With ωB97M-V/SMD//B3LYP-D4, we obtain for SiH(OH)2–GeH3 + H2O (aqueous Si–Ge cleavage, SiGe cluster model) (3 further explicit waters, in pure water, associative path) (remark: this method missed its lab check) a Gibbs free energy of association of the separated reactants into the reactant complex at 25 °C of 8.6 kJ/mol, a G_rel of the 1st intermediate (adduct, T = 25 °C, referenced to separated reactants) of 52.2 kJ/mol, a ΔG‡(TS2) with respect to the separated reactants for Si–Ge bond scission at 25 °C of 74.4 kJ/mol, a ΔG of the second intermediate vs. separated reactants (bond broken, new group bound to the center, 25 °C) of 63.6 kJ/mol, an INT3 free energy at 25 °C referenced to infinitely separated reactants (after bond scission, with a new group on the reaction center) of 49.0 kJ/mol and a product-complex free energy at 25 °C, referenced to the free reactants of -87.0 kJ/mol.
Calculations on the cleavage of the Y–O bond of the yttrium silicate cluster model Y(OH)2(H2O)-OSi(OH)3 by HF2⁻ in water (3 further explicit waters, etchant at 1 mol/L, a path on which the metal first binds the new group) with LC-ωPBE-D3(BJ)/SMD//B3LYP-D4 (remark: this method missed its lab check; includes the metal's uptake of water; the metal may hold too few waters; forms with a further bridge, which can be much lower, were left out) yield a Gibbs free energy of association of the separated reactants into the reactant complex at 25 °C of -62.6 kJ/mol, a Gibbs free energy of the first transition state (Y-F bond formation) relative to the separated reactants at 25 °C of -54.8 kJ/mol, a Gibbs free energy of the first intermediate (bond intact, new non-water ligand on the metal) relative to the separated reactants at 25 °C of -87.2 kJ/mol, a Gibbs free energy of TS2 (Y–F bond formation) relative to the separated reactants at 25 °C of -64.8 kJ/mol, a ΔG(separated reactants → Int2) at 25 °C, with the bond still intact and a new ligand other than water on the metal of -103.1 kJ/mol and a Gibbs free energy change at 25 °C from the separated reactants to the third transition state (2 H transfers) of -86.9 kJ/mol.
Calculations on the aqueous oxidation of the Ge-Ge bond of GeH2(GeH3)-GeH3 (a cluster model of germanium) by H2O2 (3 further explicit waters, etchant at 1 mol/L, one-step oxidation) with PBE0-D3(BJ)/SMD//B3LYP-D4 (remark: this method missed its lab check) yield a Gibbs free energy of association of the separated reactants into the reactant complex at 25 °C of 27.0 kJ/mol, a Gibbs energy of the transition state relative to the separated reactants (2 Ge-O bonds form, Ge-Ge breaks, O-O breaks and 4 H transfers, 25 °C) of 151.7 kJ/mol and a product-complex free energy at 25 °C, referenced to the free reactants of -311.2 kJ/mol.
Calculations on the cleavage of the Ge–Si bond by HF in water for the Ge(GeH3)(SiH3)(OH)-SiH3 cluster model of SiGe (3 further explicit waters, etchant at 1 mol/L, direct path with no adduct) with ωB97M-V/C-PCM//B3LYP-D4 (remark: this method missed its lab check) yield a Gibbs free energy of association of the separated reactants into the reactant complex at 25 °C of 21.4 kJ/mol, a ΔG‡ relative to separated reactants (Ge–F forming, Ge–Si breaking, 2 H transfers, 25 °C) of 166.2 kJ/mol and a product-complex free energy at 25 °C, referenced to the free reactants of -1.6 kJ/mol.
With ωB97M-V/SMD//B3LYP-D4, we obtain for the oxidative attack of H2O2 on the Si–Ge bond of the Si(GeH3)2(OH)–GeH3 cluster model of SiGe in water (3 further explicit waters, etchant at 1 mol/L, multistep oxidation) (remark: this method missed its lab check) a Gibbs free energy of association of the separated reactants into the reactant complex at 25 °C of 20.8 kJ/mol, a G_rel of the 1st intermediate (adduct, T = 25 °C, referenced to separated reactants) of 80.2 kJ/mol, a Gibbs free energy change from the isolated reactants to the second transition state (hydrogen transfer) at 25 °C of 84.0 kJ/mol, a relative Gibbs energy of the adduct INT2 (25 °C, separated reactants as zero) of 70.3 kJ/mol, a Gibbs energy of the third transition state relative to the separated reactants (Ge-O forms, Si-Ge breaks, O-O breaks and 3 H transfers, 25 °C) of 91.2 kJ/mol and a product-complex free energy at 25 °C, referenced to the free reactants of -428.9 kJ/mol.
Calculations on the aqueous oxidation of the Si-Si bond of Si(OH)3-SiH3 (a cluster model of silicon) by peracetic acid with HF (3 further explicit waters, etchant at 1 mol/L, its parts already together, multistep oxidation) with ωB97M-V/C-PCM//B3LYP-D4 (remark: this method missed its lab check) yield a Gibbs free energy of association of the separated reactants into the reactant complex at 25 °C of 15.2 kJ/mol, a Gibbs energy change at 25 °C on going from the separated reactants to transition state 1 (Si-O formation accompanied by 2 H transfers) of 67.6 kJ/mol, a ΔGIM relative to the sum of the isolated reactants (adduct intermediate, T = 25 °C) of 72.2 kJ/mol, a relative Gibbs energy of TS2 at 25 °C (forming Si-O, breaking Si-Si and O-O, transferring H, separated reactants = 0) of 86.5 kJ/mol and a product-complex free energy at 25 °C, referenced to the free reactants of -542.8 kJ/mol.
Calculations on the aqueous cleavage of the Si-O bond of Si(CH3)-O at a corner of the cage Si4O6, whose other corners bear H (a cluster model of a low-k organosilicate) by F⁻ (3 further explicit waters, etchant at 1 mol/L, associative path) with PBE0-D3(BJ)/SMD//B3LYP-D4 (remark: this method missed its lab check) yield a Gibbs free energy of association of the separated reactants into the reactant complex at 25 °C of 37.7 kJ/mol, a Gibbs free energy of the first transition state (Si-F bond formation) relative to the separated reactants at 25 °C of 49.1 kJ/mol, a ΔGIM relative to the sum of the isolated reactants (adduct intermediate, T = 25 °C) of 31.0 kJ/mol, a ΔG‡(TS2) with respect to the separated reactants for Si–O bond scission at 25 °C of 39.7 kJ/mol and a product-complex free energy at 25 °C, referenced to the free reactants of -24.6 kJ/mol.
With LC-ωPBE-D3(BJ)/SMD//B3LYP-D4, we obtain for Si-H bond cleavage in SiH2(GeH3)-H (SiGe cluster model) by aqueous HF (3 further explicit waters, etchant at 1 mol/L, associative path) (remark: this method missed its lab check) a Gibbs free energy of association of the separated reactants into the reactant complex at 25 °C of 26.3 kJ/mol, a ΔGIM relative to the sum of the isolated reactants (adduct intermediate, T = 25 °C) of 81.1 kJ/mol, a Gibbs free energy of TS2 (Si–H bond cleavage with H transfer) relative to the separated reactants at 25 °C of 83.6 kJ/mol and a product-complex free energy at 25 °C, referenced to the free reactants of -31.2 kJ/mol.
Calculations on the aqueous cleavage of the Si-N bond of Si(NH2)3-NHSi(CH3)3 (a cluster model of SiCN) by H3PO4 (3 further explicit waters, etchant at 1 mol/L, associative path) with ωB97M-V/SMD//B3LYP-D4 (remark: this method missed its lab check) yield a Gibbs free energy of association of the separated reactants into the reactant complex at 25 °C of -21.2 kJ/mol, a Gibbs free energy of the first transition state (Si-O bond formation) relative to the separated reactants at 25 °C of 1.2 kJ/mol, a G_rel of the 1st intermediate (adduct, T = 25 °C, referenced to separated reactants) of -7.2 kJ/mol, a relative Gibbs energy of the adduct INT2 (25 °C, separated reactants as zero) of -44.3 kJ/mol, a Gibbs energy ΔG at 25 °C of the third intermediate (an adduct) referenced to infinitely separated reactants of -56.6 kJ/mol and a Gibbs free energy change at 25 °C from the separated reactants to transition state 4 (H-transfer step) of -50.6 kJ/mol.
With LC-ωPBE-D3(BJ)/SMD//B3LYP-D4, we obtain for the aqueous reaction of HF with Si(NH2)F2–N(SiH3)2 (a molecular model of silicon nitride) to cleave the Si–N linkage (3 further explicit waters, etchant at 1 mol/L, associative path) (remark: this method missed its lab check) a Gibbs free energy of association of the separated reactants into the reactant complex at 25 °C of 28.1 kJ/mol, a Gibbs energy change at 25 °C on going from the separated reactants to transition state 1 (Si-F formation accompanied by 4 H transfers) of 40.9 kJ/mol, a G_rel of the 1st intermediate (adduct, T = 25 °C, referenced to separated reactants) of -33.7 kJ/mol, a Gibbs free energy of TS2 (Si–O bond formation) relative to the separated reactants at 25 °C of -20.9 kJ/mol, a relative Gibbs energy of the adduct INT2 (25 °C, separated reactants as zero) of -42.8 kJ/mol and a Gibbs free energy change at 25 °C from the separated reactants to the third transition state (3 H transfers) of -12.1 kJ/mol.
With PBE0-D3(BJ)/SMD//B3LYP-D4, we obtain for the aqueous cleavage of the Si-O bond of Si(OH)2-O in the ring Si(OH)2O(Si(OH)2O) (a cluster model of strained SiO2) by water (helped by H3PO4) (3 further explicit waters, etchant at 1 mol/L, associative path) (remark: this method missed its lab check) a Gibbs free energy of association of the separated reactants into the reactant complex at 25 °C of 13.3 kJ/mol, a Gibbs free energy of the first transition state (Si-O bond formation) relative to the separated reactants at 25 °C of 23.9 kJ/mol, a G_rel of the 1st intermediate (adduct, T = 25 °C, referenced to separated reactants) of 5.6 kJ/mol, a relative Gibbs energy of the adduct INT2 (25 °C, separated reactants as zero) of 15.3 kJ/mol and a product-complex free energy at 25 °C, referenced to the free reactants of -71.8 kJ/mol.
With r2SCAN-D4/SMD//B3LYP-D4, we obtain for the Ge-O hydrolysis step in acidic wet etching of GeO2 (modeled by the Ge(OH)2F-OGe(OH)3 cluster) with aqueous H3O⁺ (3 further explicit waters, etchant at 1 mol/L, associative path) (remark: this method missed its lab check; probably too high, as the hydronium must stay beside the bond) a Gibbs free energy of association of the separated reactants into the reactant complex at 25 °C of 17.0 kJ/mol, a Gibbs free energy of the first transition state (Ge-O bond formation) relative to the separated reactants at 25 °C of 35.2 kJ/mol, a G_rel of the 1st intermediate (adduct, T = 25 °C, referenced to separated reactants) of 15.6 kJ/mol, a Gibbs free energy change from the isolated reactants to the second transition state (hydrogen transfer) at 25 °C of 23.5 kJ/mol, a relative Gibbs energy of the adduct INT2 (25 °C, separated reactants as zero) of 24.2 kJ/mol and a Gibbs energy ΔG at 25 °C of the third intermediate (an adduct) referenced to infinitely separated reactants of 24.1 kJ/mol.
Calculations on the neutral hydrolysis of the SiH(OH)-Si backbond in water on an edge of the H-capped Si10 cage model of Si(100) (3 further explicit waters, in pure water, direct path with no adduct) with PBE0-D3(BJ)/SMD//B3LYP-D4 (remark: this method missed its lab check) yield a Gibbs free energy of association of the separated reactants into the reactant complex at 25 °C of 5.8 kJ/mol, a Gibbs energy of the first transition state relative to the separated reactants (Si-O forms, Si-Si breaks and 2 H transfers, 25 °C) of 74.3 kJ/mol, a ΔG(separated reactants → intermediate) at 25 °C, with the bond cleaved and a new substituent on the central atom of 68.8 kJ/mol, a Gibbs free energy of TS2 (2 H transfers) relative to the separated reactants at 25 °C of 71.8 kJ/mol and a product-complex free energy at 25 °C, referenced to the free reactants of -47.5 kJ/mol.
With ωB97M-V/SMD//B3LYP-D4, we obtain for the aqueous cleavage of the Si-N bond of Si(NHSiH3)2(OH)-NHSiH3 (a cluster model of silicon nitride) by H3PO4 (3 further explicit waters, etchant at 1 mol/L, associative path) (remark: this method missed its lab check) a Gibbs free energy of association of the separated reactants into the reactant complex at 25 °C of 27.0 kJ/mol, a G_rel of the 1st intermediate (adduct, T = 25 °C, referenced to separated reactants) of 22.1 kJ/mol, a Gibbs free energy change from the isolated reactants to the second transition state (hydrogen transfer) at 25 °C of 31.8 kJ/mol, a relative Gibbs energy of the adduct INT2 (25 °C, separated reactants as zero) of 14.8 kJ/mol, a relative Gibbs energy of TS3 (Si-N scission, 25 °C, separated reactants = 0) of 24.9 kJ/mol and a product-complex free energy at 25 °C, referenced to the free reactants of -32.2 kJ/mol.
With LC-ωPBE-D3(BJ)/SMD//B3LYP-D4, we obtain for the aqueous Si-Si bond oxidation reaction Si(SiH3)3-SiH3 + H2O2 (cluster model of silicon) (3 further explicit waters, etchant at 1 mol/L, multistep oxidation) (remark: this method missed its lab check) a Gibbs free energy of association of the separated reactants into the reactant complex at 25 °C of 29.9 kJ/mol, a Gibbs energy change on forming the intermediate (bond not yet broken) from the isolated reactants at 25 °C of 105.8 kJ/mol, a relative Gibbs energy of TS2 at 25 °C (forming Si-O, breaking Si-Si and O-O, transferring H, separated reactants = 0) of 148.1 kJ/mol and a product-complex free energy at 25 °C, referenced to the free reactants of -427.6 kJ/mol.
With LC-ωPBE-D3(BJ)/SMD//B3LYP-D4, we obtain for the Zr-O hydrolysis step in acidic wet etching of ZrO2 (modeled by the Zr(OH)2F-OZr(OH)3 cluster) with aqueous H3O⁺ (3 further explicit waters, etchant at 1 mol/L, hydrolysis) (remark: this method missed its lab check; includes the metal's uptake of water; the metal may hold too few waters; forms with a further bridge, which can be much lower, were left out) a Gibbs free energy of association of the separated reactants into the reactant complex at 25 °C of -111.2 kJ/mol, a ΔGTS relative to the free reactants for Zr–O bond scission at 25 °C of -52.5 kJ/mol and a product-complex free energy at 25 °C, referenced to the free reactants of -77.9 kJ/mol.
Calculations on the oxidative attack of H2O2 on the Ge–Si bond of the Ge(OH)2F–SiH3 cluster model of SiGe in water (3 further explicit waters, etchant at 1 mol/L, multistep oxidation) with LC-ωPBE-D3(BJ)/SMD//B3LYP-D4 (remark: this method missed its lab check) yield a Gibbs free energy of association of the separated reactants into the reactant complex at 25 °C of 22.5 kJ/mol, a free energy ΔG of the first reaction intermediate (scissile bond intact) relative to the separate reactants at 25 °C of 40.8 kJ/mol, a Gibbs free energy of TS2 (Ge–Si bond cleavage with H transfer) relative to the separated reactants at 25 °C of 51.9 kJ/mol, a G_rel of Int2 (bond cleaved without replacement, T = 25 °C, isolated reactants as zero) of 7.3 kJ/mol, a Gibbs energy of the third intermediate relative to the separated reactants (with the bond broken and nothing in its place, 25 °C) of -6.2 kJ/mol and a Gibbs energy of the fourth transition state relative to the separated reactants (Ge-O forms, O-O breaks and 3 H transfers, 25 °C) of 100.4 kJ/mol.
Calculations on the wet-etch step in which aqueous F⁻ breaks the Si-Ge bond of the SiGe cluster model SiH(OH)2-GeH3 (3 further explicit waters, etchant at 1 mol/L, associative path) with DLPNO-CCSD(T)/CBS//B3LYP-D4 plus ωB97M-V/SMD solvation (remark: this method missed its lab check) yield a Gibbs free energy of association of the separated reactants into the reactant complex at 25 °C of 16.1 kJ/mol, a Gibbs free energy of the first transition state (Si-F bond formation) relative to the separated reactants at 25 °C of 47.4 kJ/mol, a G_rel of the 1st intermediate (adduct, T = 25 °C, referenced to separated reactants) of 33.6 kJ/mol, a ΔG of the second intermediate vs. separated reactants (bond broken, new group bound to the center, 25 °C) of 0.9 kJ/mol, a G(TS3, H transfer) − G(isolated reactants) at 25 °C of 15.4 kJ/mol and a product-complex free energy at 25 °C, referenced to the free reactants of -69.4 kJ/mol.
With LC-ωPBE-D3(BJ)/SMD//B3LYP-D4, we obtain for the breaking of the silicon–silicon bond in SiH(GeH3)(SiH3)-SiH3 (a molecular model of SiGe) by the OH⁻ ion in water (3 further explicit waters, etchant at 1 mol/L, associative path) (remark: this method missed its lab check) a Gibbs free energy of association of the separated reactants into the reactant complex at 25 °C of 35.1 kJ/mol, a Gibbs free energy of the first transition state (Si-O bond formation) relative to the separated reactants at 25 °C of 59.7 kJ/mol, a G_rel of the 1st intermediate (adduct, T = 25 °C, referenced to separated reactants) of 42.7 kJ/mol, a G_rel of the second TS (Si–Si bond rupture, 25 °C, zero at the isolated reactants) of 81.0 kJ/mol, a ΔG of the second intermediate vs. separated reactants (bond broken, new group bound to the center, 25 °C) of 65.5 kJ/mol and a product-complex free energy at 25 °C, referenced to the free reactants of -40.3 kJ/mol.
With PBE0-D3(BJ)/SMD//B3LYP-D4, we obtain for the aqueous oxidation of the Si-H bond of Si(OH)-H on an edge of a ten-atom cage cut from silicon and capped with H, as on a (100) face (a cluster model of silicon) by peracetic acid (3 further explicit waters, etchant at 1 mol/L, multistep oxidation) (remark: this method missed its lab check) a Gibbs free energy of association of the separated reactants into the reactant complex at 25 °C of 11.3 kJ/mol, a Gibbs energy change at 25 °C on going from the separated reactants to transition state 1 (Si-O formation accompanied by 3 H transfers) of 70.7 kJ/mol, a ΔGIM relative to the sum of the isolated reactants (adduct intermediate, T = 25 °C) of 45.7 kJ/mol, a Gibbs energy of the second transition state relative to the separated reactants (H-O forms, Si-H breaks, O-O breaks and 3 H transfers, 25 °C) of 82.7 kJ/mol and a product-complex free energy at 25 °C, referenced to the free reactants of -421.2 kJ/mol.
Calculations on the reaction of the silicon oxynitride model cluster Si(OSiH3)(NH2)2-NHSiH3 with HF and H3O⁺ in water to break the Si–N bond (3 further explicit waters, etchant at 1 mol/L, its parts already together, associative path) with LC-ωPBE-D3(BJ)/SMD//B3LYP-D4 (remark: this method missed its lab check) yield a Gibbs free energy of association of the separated reactants into the reactant complex at 25 °C of -20.0 kJ/mol, a Gibbs free energy of the first transition state (Si-F bond formation and H transfer) relative to the separated reactants at 25 °C of -2.6 kJ/mol, a G_rel of the 1st intermediate (adduct, T = 25 °C, referenced to separated reactants) of -41.6 kJ/mol, a relative Gibbs energy of the adduct INT2 (25 °C, separated reactants as zero) of -91.0 kJ/mol, a Gibbs free energy of TS3 (Si-O bond formation) relative to the separated reactants at 25 °C of -69.9 kJ/mol and a Gibbs energy ΔG at 25 °C of the third intermediate (an adduct) referenced to infinitely separated reactants of -93.6 kJ/mol.
Calculations on aqueous-phase rupture of the Ga–O linkage in Ga(OH)2(H2O)-OGa(OH)2(H2O), a cluster mimicking Ga2O3, by a pair of HF molecules (3 further explicit waters, etchant at 1 mol/L, its parts already together, a path on which the metal first binds the new group) with LC-ωPBE-D3(BJ)/SMD//B3LYP-D4 (remark: this method missed its lab check; includes the metal's uptake of water; the metal may hold too few waters; forms with a further bridge, which can be much lower, were left out) yield a Gibbs free energy of association of the separated reactants into the reactant complex at 25 °C of -11.5 kJ/mol, a Gibbs free energy of the first transition state (Ga-F bond formation) relative to the separated reactants at 25 °C of 5.2 kJ/mol, a Gibbs free energy of the first intermediate (bond intact, new non-water ligand on the metal) relative to the separated reactants at 25 °C of -30.8 kJ/mol, a Gibbs free energy of TS2 (Ga–F bond formation) relative to the separated reactants at 25 °C of 0.9 kJ/mol, a ΔG(separated reactants → Int2) at 25 °C, with the bond still intact and a new ligand other than water on the metal of -58.1 kJ/mol and a relative Gibbs energy of TS3 (Ga-O scission, 25 °C, separated reactants = 0) of -10.3 kJ/mol.
Calculations on the cleavage of the Ge–Sn bond by HF in water for the GeH3-SnH3 cluster model of GeSn (3 further explicit waters, etchant at 1 mol/L, direct path with no adduct) with ωB97M-V/SMD//B3LYP-D4 (remark: this method missed its lab check) yield a Gibbs free energy of association of the separated reactants into the reactant complex at 25 °C of 30.0 kJ/mol, a Gibbs energy of the first transition state relative to the separated reactants (Ge-F forms, Ge-Sn breaks and 2 H transfers, 25 °C) of 138.5 kJ/mol, a ΔG(separated reactants → intermediate) at 25 °C, with the bond cleaved and a new substituent on the central atom of 137.2 kJ/mol, a Gibbs free energy of TS2 (2 H transfers) relative to the separated reactants at 25 °C of 143.5 kJ/mol and a product-complex free energy at 25 °C, referenced to the free reactants of 40.2 kJ/mol.
Calculations on W–O bond scission in aqueous WO2(OH)-OWO2OH, a molecular model of WO3, by H2O with the aid of NH3 (3 further explicit waters, etchant at 1 mol/L, hydrolysis) with r2SCAN-D4/SMD//B3LYP-D4 (remark: this method missed its lab check; includes the metal's uptake of water; the metal may hold too few waters; forms with a further bridge, which can be much lower, were left out) yield a Gibbs free energy of association of the separated reactants into the reactant complex at 25 °C of -94.9 kJ/mol, a ΔGTS relative to the free reactants for W–O bond scission at 25 °C of -52.1 kJ/mol and a product-complex free energy at 25 °C, referenced to the free reactants of -64.5 kJ/mol.
Calculations on HF2⁻-mediated Si–Ge bond breaking with NH4⁺ participation in the SiGe model compound Si(GeH3)(OH)2-GeH3 in water (3 further explicit waters, etchant at 1 mol/L, its parts already together, associative path) with PBE0-D3(BJ)/SMD//B3LYP-D4 (remark: this method missed its lab check) yield a Gibbs free energy of association of the separated reactants into the reactant complex at 25 °C of 8.0 kJ/mol, a Gibbs free energy of the first transition state (Si-F bond formation) relative to the separated reactants at 25 °C of 45.5 kJ/mol, a G_rel of the 1st intermediate (adduct, T = 25 °C, referenced to separated reactants) of 35.6 kJ/mol, a ΔG‡(TS2) with respect to the separated reactants for Si–Ge bond scission at 25 °C of 43.0 kJ/mol, a ΔG of the second intermediate vs. separated reactants (bond broken, new group bound to the center, 25 °C) of 27.9 kJ/mol and a Gibbs free energy change at 25 °C from the separated reactants to the third transition state (3 H transfers) of 26.9 kJ/mol.
With PBE0-D3(BJ)/SMD//B3LYP-D4, we obtain for aqueous-phase Si–O bond scission in the SiO2 cluster model Si(OH)3-OSiH3 by CH3COOH (3 further explicit waters, etchant at 1 mol/L, associative path) (remark: this method missed its lab check) a Gibbs free energy of association of the separated reactants into the reactant complex at 25 °C of 10.8 kJ/mol, a Gibbs free energy of the first transition state (Si-O bond formation) relative to the separated reactants at 25 °C of 73.5 kJ/mol, a ΔGIM relative to the sum of the isolated reactants (adduct intermediate, T = 25 °C) of 68.1 kJ/mol and a product-complex free energy at 25 °C, referenced to the free reactants of 45.1 kJ/mol.
Calculations on the HF-assisted hydrolysis of the Si–Cl bond in Si(OH)3-Cl in aqueous solution (3 further explicit waters, etchant at 1 mol/L, direct path with no adduct) with ωB97M-V/SMD//B3LYP-D4 (remark: this method missed its lab check) yield a Gibbs free energy of association of the separated reactants into the reactant complex at 25 °C of 25.2 kJ/mol, a ΔG‡ relative to separated reactants (Si–O forming, Si–Cl breaking, 2 H transfers, 25 °C) of 51.3 kJ/mol and a product-complex free energy at 25 °C, referenced to the free reactants of -7.9 kJ/mol.
Calculations on the wet-etch step in which aqueous HF2⁻ breaks the Si(OH)-Si bond at a Si(111)-like corner of the H-capped Si10 cage (3 further explicit waters, etchant at 1 mol/L, associative path) with r2SCAN-D4/SMD//B3LYP-D4 (remark: this method missed its lab check) yield a Gibbs free energy of association of the separated reactants into the reactant complex at 25 °C of 10.8 kJ/mol, a Gibbs free energy of the first transition state (Si-F bond formation) relative to the separated reactants at 25 °C of 50.3 kJ/mol, a G_rel of the 1st intermediate (adduct, T = 25 °C, referenced to separated reactants) of 38.6 kJ/mol, a ΔG of the second intermediate vs. separated reactants (bond broken, new group bound to the center, 25 °C) of 48.4 kJ/mol, a Gibbs free energy change at 25 °C from the separated reactants to the third transition state (2 H transfers) of 61.4 kJ/mol and a product-complex free energy at 25 °C, referenced to the free reactants of -52.7 kJ/mol.
With r2SCAN-D4/SMD//B3LYP-D4, we obtain for hydrolysis of the Si–N bond in the silicon nitride cluster model Si(NH2)2F-NHSiH3 by water in aqueous solution (no further explicit waters, etchant at 1 mol/L, associative path) (remark: this method missed its lab check) a Gibbs free energy of association of the separated reactants into the reactant complex at 25 °C of 6.4 kJ/mol, a Gibbs free energy of the first transition state (Si-O bond formation and H transfer) relative to the separated reactants at 25 °C of 76.5 kJ/mol, a G_rel of the 1st intermediate (adduct, T = 25 °C, referenced to separated reactants) of -35.7 kJ/mol, a Gibbs free energy change from the isolated reactants to the second transition state (hydrogen transfer) at 25 °C of 67.6 kJ/mol, a relative Gibbs energy of the adduct INT2 (25 °C, separated reactants as zero) of 27.2 kJ/mol and a relative Gibbs energy of TS3 (Si-N scission, 25 °C, separated reactants = 0) of 32.5 kJ/mol.
Calculations on the aqueous cleavage of the Si-O bond of Si(OSiH3)2F-OSiH3 (a cluster model of SiO2) by HF (3 further explicit waters, etchant at 1 mol/L, associative path) with PBE0-D3(BJ)/SMD//B3LYP-D4 (remark: this method missed its lab check) yield a Gibbs free energy of association of the separated reactants into the reactant complex at 25 °C of 32.3 kJ/mol, a Gibbs free energy of the first transition state (Si-F bond formation and H transfer) relative to the separated reactants at 25 °C of 43.6 kJ/mol, a ΔGIM relative to the sum of the isolated reactants (adduct intermediate, T = 25 °C) of 35.4 kJ/mol, a Gibbs free energy of TS2 (Si–O bond cleavage with H transfer) relative to the separated reactants at 25 °C of 51.1 kJ/mol and a product-complex free energy at 25 °C, referenced to the free reactants of 31.1 kJ/mol.
With r2SCAN-D4/SMD//B3LYP-D4, we obtain for the aqueous cleavage of the Si-N bond of Si(NH2)3-NHSiH3 (a cluster model of silicon nitride) by water (helped by NH4⁺) (3 further explicit waters, etchant at 1 mol/L, associative path) (remark: this method missed its lab check) a Gibbs free energy of association of the separated reactants into the reactant complex at 25 °C of 7.6 kJ/mol, a Gibbs free energy of the first transition state (Si-O bond formation and H transfer) relative to the separated reactants at 25 °C of 37.5 kJ/mol, a G_rel of the 1st intermediate (adduct, T = 25 °C, referenced to separated reactants) of -16.8 kJ/mol, a Gibbs free energy change from the isolated reactants to the second transition state (hydrogen transfer) at 25 °C of -12.0 kJ/mol, a relative Gibbs energy of the adduct INT2 (25 °C, separated reactants as zero) of -36.4 kJ/mol and a Gibbs energy ΔG at 25 °C of the third intermediate (an adduct) referenced to infinitely separated reactants of -31.1 kJ/mol.
With ωB97M-V/SMD//B3LYP-D4, we obtain for the Si–N bond-breaking reaction between H3PO4 and Si(NH2)2-NH in the Si3N4 model ring Si(NH2)2NH(SiH2NH) under aqueous conditions (3 further explicit waters, etchant at 1 mol/L, associative path) (remark: this method missed its lab check) a Gibbs free energy of association of the separated reactants into the reactant complex at 25 °C of -1.0 kJ/mol, a Gibbs free energy of the first transition state (Si-O bond formation) relative to the separated reactants at 25 °C of 10.3 kJ/mol, a G_rel of the 1st intermediate (adduct, T = 25 °C, referenced to separated reactants) of -32.1 kJ/mol, a relative Gibbs energy of the adduct INT2 (25 °C, separated reactants as zero) of -89.2 kJ/mol, a relative Gibbs energy of TS3 (Si-N scission, 25 °C, separated reactants = 0) of -88.5 kJ/mol and a product-complex free energy at 25 °C, referenced to the free reactants of -162.3 kJ/mol.